In the lab, unstrained KMnCl3 (α, Pnma) shows an ordered moment of 4.6 μB (for Mn). At the r2SCAN+rVV10 level, cubic potassium manganese chloride ((111)-plane biaxial strain: -1%) shows a maximum atom-resolved spin moment of 4.451 Bohr magnetons, an E_strain of 1.047 meV per atom and an average of the two in-plane principal stresses (tension taken as positive) of -0.692 GPa. According to HSE06, the cesium copper cobalt sulfide CsCuCoS2 (I-4m2) (+4.5% uniaxial deformation along [001]) has a maximum atom-resolved spin moment of 2.476 Bohr magnetons. According to HSE06, CrTi2HfC2N2 (Cm) (Cm order with 29% unlike pairs) has a maximum atom-resolved spin moment of 2.726 Bohr magnetons. Experiment gives NaFeO2 (β, Pna21) an ordered moment of 4.2 μB (for Fe, 290 K). According to PBEsol, sodium ferrite (P2/c) has a maximum atom-resolved spin moment of 3.654 Bohr magnetons.